Simulation summary

Formula	Space group	Case	Functional	Remark	Minimum Cd–O interatomic distance in charge state +2 [Å]	Displacement of Cd from the lattice site in charge state +2 [Å]	Minimum Cd–O interatomic distance in charge state +1 [Å]	Displacement of Cd from the lattice site in charge state +1 [Å]	Minimum Cd–O interatomic distance in charge state 0 [Å]	Displacement of Cd from the lattice site in charge state 0 [Å]
ZrO2	Pca21	Cd on Zr's site	DD-RSH-CAM	this charge state isn't settled	2.17	0.16	2.13	0.13	2.13	0.10